Calculated properties

Task: estimate the DFT-r2SCAN result for AlO₄Ta (Cm) (Cm order with 50% unlike pairs).
Answer: total energy with respect to the Cmc21-ordered phase -33.12 meV atom⁻¹